First-principles data

Formula & Symmetry & Case & Theory & Valence band maximum below the vacuum level [eV] \\
\hline
ThZrTiO$_6$ & Cm & (010)-oriented surface, 5.8 Å thick film & r²SCAN & 6.28 \\